Computed values

We ran r2SCAN+U on ZrMoO4 (space group C2/m, #12) and found that its C46 is 9.9 GPa.